First-principles data

orthorhombic Li1 O4 Rb2 V1 (Cmc2_1), electrons by r²SCAN + SOC (remark: The electrons are so heavy that they may hop rather than move in bands, which the calculation assumes) => S (600 K, doping 1e+18 cm⁻³) -815 μV/K, S (600 K, doping 1e+19 cm⁻³) -617 μV/K, S (600 K, doping 1e+20 cm⁻³) -418 μV/K, S (600 K, doping 1e+21 cm⁻³) -220 μV/K
Zn(AsF6)2 (P-1), electrons by HSE06 + SOC => S (600 K, doping 1e+18 cm⁻³) -547 μV/K, S (600 K, doping 1e+19 cm⁻³) -350 μV/K, S (600 K, doping 1e+20 cm⁻³) -167 μV/K, S (600 K, doping 1e+21 cm⁻³) -45 μV/K